{"compound": "antimony selenide iodide", "space_group": "#14", "system": "sulfur atom occupying a selenium lattice site (SSe), substitution level 1/12", "method": "r2SCAN+rVV10", "remark": "doubtful: it includes the strain energy of another functional's geometry", "substitution energy [eV]": -0.11}
{"compound": "aluminium thiophosphate", "space_group": "#82", "system": "(100)-oriented surface, film thickness 5.5 Å", "method": "GGA-PBEsol", "electron affinity [eV]": 3.36}
{"compound": "α-LiSiNO", "system": "(100)-oriented surface, film thickness 5.2 Å", "method": "rev-vdW-DF2", "remark": "doubtful: it includes the strain energy of another functional's geometry", "surface energy [J/m²]": 1.58}
{"compound": "CsCl-type AuMg", "system": "(110)-oriented surface, film thickness 18.4 Å", "method": "LDA (VWN)", "remark": "doubtful: it includes the strain energy of another functional's geometry", "surface energy [J/m²]": 1.05}
{"compound": "ordered Hg0.5Zn0.5O", "space_group": "#156", "system": "(11-20)-oriented surface, film thickness 6.7 Å", "method": "GGA-PBEsol", "surface energy [J/m²]": 0.37}
{"compound": "Ge2Si3", "space_group": "C2/m", "system": "(001) surface, 16.0 Å film, hydrogen-capped", "method": "GGA-PBE", "ionization energy [eV]": 4.59}
{"compound": "CaZn5", "space_group": "#191", "method": "GGA-PBEsol", "lattice constant a [Å]": 5.293, "lattice constant c [Å]": 4.145, "experiment": "a = 5.42 Å (hP6)"}
{"compound": "TaMoSe4", "space_group": "P-6m2", "system": "Te substituting for Se (next to 3 Ta), 1 in 16", "method": "vdW-DF2", "remark": "doubtful", "density of states within about 0.4 eV of the Fermi level [states/eV per atom]": 0.334}
{"compound": "K2Au3", "space_group": "#71", "system": "(100)-oriented surface, film thickness 9.7 Å", "method": "PET-OMAD-S (machine-learned potential)", "surface energy [J/m²]": 0.43}
{"compound": "tetragonal NaNbO3", "space_group": "P4/mbm", "method": "GGA-PBEsol", "density [g/cm³]": 4.612, "mean distance to the nearest neighbour [Å]": 2.079, "lattice constant a [Å]": 5.468, "lattice constant c [Å]": 3.947, "mean distance from Nb to its 6 nearest neighbours [Å]": 1.974, "experiment": "a = 5.564, c = 3.943 Å (phase II, tetragonal, 873 K); NaNbO3 (orthorhombic, Pbcm): density = 4.55 g/cm³"}
{"compound": "InGaSeTe", "space_group": "C2", "system": "(100) surface, 12.7 Å film", "method": "MACE-MPA-0 (machine-learned potential)", "surface energy [J/m²]": 0.10}
{"compound": "InScTe3", "space_group": "#8", "system": "nanosheet, 3L", "method": "PBE+D3(BJ)", "cleavage energy [J/m²]": 0.46}